* CsPt2P2(111) surface in C2/m: r²SCAN surface energy 0.4 J m⁻²
* Li2BaLaGe3(001) surface in Cmcm: GGA-PBE surface energy 0.6 J m⁻²
* SrNiGe(101) surface in Pnma, no spin: r²SCAN surface energy 0.8 J m⁻²
* Ag2HfBr6 in R-3, (0001) surface: r²SCAN+D4 surface energy 0.1 J m⁻²
* CaSc3CO3 in P4/mmm, (001) surface: r²SCAN surface energy 0.7 J m⁻²
* HfOsP(20-21) surface in P-62m: r²SCAN surface energy 1.9 J m⁻²
* ScZr2Si4Te2(001) surface in I4/mmm: r²SCAN surface energy 0.1 J m⁻²
* La2MgNi2(211) surface in P4/mbm, no spin: r²SCAN surface energy 0.9 J m⁻²
* Rb3B2C6(0001) surface in R-3m: r²SCAN+rVV10 surface energy 0.1 J m⁻²
* La3In(110) surface in Fm-3m: GGA-PBE surface energy 0.6 J m⁻²
* SiB3CP3(01-11) surface in P3m1: r²SCAN (remark: may be polar) surface energy 2.2 J m⁻²
* Cs3Rh6Pb10 in R-3m, (0001) surface: GGA-PBE surface energy 0.0 J m⁻²
* Pt3Cu(110) surface in Cmmm: r²SCAN surface energy 1.7 J m⁻²
* NaF in P63/mmc, (10-12) surface: r²SCAN surface energy 0.8 J m⁻²
* BaAcTe2 in R-3m, (10-14) surface: r²SCAN surface energy 0.4 J m⁻²
* Au2ZrGa(111) surface in Fm-3m, another cut: r²SCAN surface energy 1.0 J m⁻²
* TiPt2H(103) surface in I-4m2: r²SCAN surface energy 0.9 J m⁻²
* La2Co(001) surface in I4/mcm: r²SCAN surface energy 0.9 J m⁻²
* Th2Sn(211) surface in I4/mcm: GGA-PBE surface energy 1.1 J m⁻²
* LaLuSi in I4/mmm, (001) surface: r²SCAN+rVV10 surface energy 0.8 J m⁻²
* Ni3GaBi2(01-18) surface in R-3m, no spin: r²SCAN surface energy 0.7 J m⁻²
* BYNO(210) surface in Fm-3m: r²SCAN surface energy 1.3 J m⁻²
* LaP2 in P21/c, (11-2) surface: r²SCAN+rVV10 surface energy 0.9 J m⁻²
* L12 LaPb3 in Pm-3m, (111) surface: GGA-PBE surface energy 0.5 J m⁻²